Calculated properties

[HSE06 hybrid DFT] a Ga vacancy near the interface of SiO2 on GaN(1-100), 3.4 Å into the GaN from interface 2, at a site bonded to 4 N (remark: one site in one model; the defect moves or rebonds away from this site; this method missed its lab check): isotropic N-14 hyperfine coupling constant of the atom with the largest spin density, charge state +4 = 34.2 MHz